Simulation summary

Formula	System	Method	Remark	Enthalpy at 298 K relative to the separated reactants [kJ/mol]
intermediate complex on the reactant side of the transition state for the gas-phase insertion SiH(CH3)3 + GeH2 → CH3Si(CH3)2GeH3	multiplicity: singlet	ωB97M-V//ωB97X-D3(BJ)	not checked against measurements	-51.5
intermediate in the gas-phase exchange of ligands between RhCl(PF3)2 and Al(C2H5)3 to give Rh(C2H5)(PF3)2 and Al(C2H5)2Cl	singlet state, old and new bonds both present	PW6B95-D3(BJ)//ωB97X-D3(BJ)	not checked against measurements	-178.4
the reactant complex of the gas-phase protolysis TaH3Cp2 + CH3C(O)OH → TaH3(CH3C(O)O)Cp + CpH	singlet	ωB97M-V//ωB97X-D3(BJ)	not checked against measurements	-37.5
an intermediate of the gas-phase oxidative addition W(CO)5 + PH3 → WH(PH2)(CO)5	singlet, with both the old and the new bonds	PBE0-D3(BJ)//ωB97X-D3(BJ)	not checked against measurements	-78.3
intermediate complex on the reactant side of the transition state for the gas-phase insertion Ti(CH3)Cl3 + SiCl2 → Ti(SiCl3)(CH3)Cl2	multiplicity: singlet	PBE0-D3(BJ)//ωB97X-D3(BJ)	not checked against measurements	-33.7
reactant complex of the gas-phase abstraction Sc(MeCp)3 + CH3 → Sc(cyclo[C(CH2)CHCHCHCH])(MeCp)2 + CH4	doublet state	PBE0-D3(BJ)//ωB97X-D3(BJ)	not checked against measurements	-10.7
an intermediate of the gas-phase silylation Ir(EtCp)(CO)2 + SiH4 → Ir(SiH3)(CO)2 + EtCpH	singlet, whose only reacting bonds are the old Ir-C and the new Ir-Si; EtCpH: 1-ethylcyclopentadiene	PBE0-D3(BJ)//ωB97X-D3(BJ)	not checked against measurements	5.6
reactant complex of the gas-phase protolysis Ti(N(CH3)2)2Cl2 + N2H4 → Ti(N(CH3)2)(NH2NH)Cl2 + HN(CH3)2	multiplicity: singlet	PW6B95-D3(BJ)//ωB97X-D3(BJ)	not checked against measurements	-59.8